DFT results

formula & symmetry & theory & remark & formation energy [eV per atom] \\
\hline
cubic Co2SiGe3 & Pn-3m & r²SCAN & - & -0.10 \\
RhNiAl2 & Pmma & RPA@r2SCAN & doubtful: it includes the strain energy of another functional's geometry & -0.83 \\
tetragonal Ni2Ir2GeSi & P4mm & r²SCAN & - & -0.31 \\
orthorhombic Cd4SeTe3 & Amm2 & PET-OMAD-S (machine-learned potential) & - & -0.41 \\